DFT results

r²SCAN gives Ti₄CSb₂P (#164) a Sb 5p orbital occupancy per atom of 3.6, an occupied Sb 5p band center relative to the Fermi level of -3.36 eV, a P 3p orbital occupancy per atom of 3.8 and an occupied P 3p band center relative to the Fermi level of -4.27 eV.
r2SCAN+rVV10 gives the sodium silver rhodium chloride NaAg₂RhCl₈ (#2) a calculated band-gap energy of 0.39 eV.
r²SCAN gives the Zr-W-Zn compound Zr₄WZn₃ (#123) an incompressibility of 121 GPa.
r²SCAN gives CmS₂ (#14) a m_e* along c of 0.40 m0, an effective electron mass in the b direction of 0.42 m0 and an electron m* (∥ a) of 0.67 m0.
r²SCAN gives K₄SnSb₂F₁₄ (#2) an energy separation between the two highest valence bands of 0.28 eV.
r²SCAN predicts that the Y-Ag-Au-Al compound YAgAu₂Al₂ (#164) has a volume-specific absorption cross-section σ_abs/V of a small sphere in H₂O (400–700 nm) of 24 μm²/μm³ and a volume-specific absorption cross-section σ_abs/V of a small sphere in H₂O (700–1350 nm) of 4.3 μm²/μm³.
r²SCAN gives the Ba-Ca-Rh compound BaCa₃Rh (#194) a modulus of rigidity (G) of 11.3 GPa, a Young's modulus (Y) of 27.1 GPa, a Poisson coefficient of 0.20, a mass density of 3.13 g/cm3, a hydrostatic bulk modulus of 14.8 GPa and a universal anisotropy of 0.17.
r²SCAN predicts that the Ti-Nb-Ru compound TiNb₃Ru₄ (#123) has a DOS at the Fermi level of 0.66 per eV per atom.
r²SCAN predicts that the potassium cobalt titanium selenide KCoTiSe₃ (#11) has an EFG V_zz (K) of -1.45 ×10²¹ V/m², an asymmetry parameter of the electric field gradient at K of 0.09, an unsigned quadrupole coupling constant (QCC) of K of 2.11 MHz, a highest zero-field quadrupole resonance frequency of the K nuclei of 1.06 MHz, an EFG V_zz (Co) of 2.80 ×10²¹ V/m² and an asymmetry parameter of the electric field gradient at Co of 0.40.
r²SCAN gives TaPd4Cu (C2/m) an ε_2^inter(3 eV) of 24 and an ε_2^inter(5 eV) of 7.6.
r²SCAN predicts that the yttrium tantalum cobalt boride YTaCo₄B₄ (#123) has a bare plasma frequency ω_pl of 3.92 eV, a root mean square (RMS) electron velocity on the Fermi surface of 3.55 ×10⁵ m/s, a ρ_0λ product of 12.1 ×10⁻¹⁶ Ω m², a lowest free-carrier plasma energy of 3.76 eV, a maximum plasma frequency of 4.22 eV and a ρλ product along the best axis of 10.7 ×10⁻¹⁶ Ω m².
r²SCAN predicts that the La-Au-Zn compound La₃Au₅Zn₆ (#71) (remark: metallic, and in good metals electrons carry most of the heat) has a Pugh's ductility index (B/G) of 3.46, a longitudinal sound velocity of 3.49 km/s, a transverse sound velocity of 1.60 km/s, an average elastic wave velocity v_m of 1.80 km/s, a T_D of 197 K and a minimum lattice thermal conductivity of 0.50 W m⁻¹ K⁻¹.
r2SCAN shifted to the HSE06 gap predicts that Ga₄CO₄ (#36) has a refractive index in the long-wavelength limit of 1.89, an ε_∞ of 3.58, an index of refraction n for 589 nm light of 1.93, a long-wavelength birefringence of 0.045, a birefringence (λ = 589 nm) of 0.045 and an Abbe's number of 31.
r²SCAN gives the Rh-Pd-Pt compound RhPdPt (#59) an ε_2^inter(3 eV) of 12 and an ε_2^inter(5 eV) of 4.0.
r²SCAN gives VNiPt (Pmmm) a Ni magnetic moment of 0.08 Bohr magnetons.
r²SCAN predicts that the Ta-W compound Ta₂W₃ (#123) has a volume-specific absorption cross-section σ_abs/V of a small sphere in H₂O (400–700 nm) of 13 μm²/μm³ and a volume-specific absorption cross-section σ_abs/V of a small sphere in H₂O (700–1350 nm) of 4.6 μm²/μm³.